Calculated properties

The initial uptake of MoCl5 after the inhibitor trimethoxy(propyl)silane (100 Pa; a full layer wherever it stays) on bare Pt(111) versus amorphous SiO2 with 4.1 OH per nm² (precursor at 10 Pa) was studied in transition-state theory on rev-vdW-DF2//r2SCAN+rVV10 (no better than guessing on published processes) (remark: this method missed its lab check on sticking probabilities; first steps on ideal surfaces, not a film's selectivity; one patch of a glass that a learned potential made; the slab has a lower form; this approach missed its lab check on selectivity; uptake on Pt(111) is rough; uptake on SiO2 may be too low), where its base-10 logarithm of the uptake rate on Pt(111) relative to SiO2 at 250 °C equals 2.0 and its base-10 logarithm of the uptake rate on Pt(111) relative to SiO2 at 400 °C equals 2.5.